Simulation summary

Compound	Case	Theory	Remark	Binding energy of H relative to interstitial H at 4.7 Å into the amorphous HfO2, positive for bound, EF at the a-InGaZn4O7 VBM [eV]	Energy to release H to an interstitial site 4.7 Å into amorphous HfO2, Fermi level at mid-gap of amorphous InGaZn4O7 [eV]	Eb(H) referenced to H interstitial 4.7 Å inside a-HfO2, bound > 0, EF = EC of a-InGaZn4O7 [eV]
O vacancy with added H near the amorphous HfO2/amorphous InGaZn4O7 interface	5.4 Å from interface 1 on the amorphous HfO2 side	r²SCAN	one site in one model; the defect moves or rebonds away from this site; a lower structure may be missing; the passivant doesn't stay bonded at the defect; not checked against measurements	-0.44	-0.44	-0.44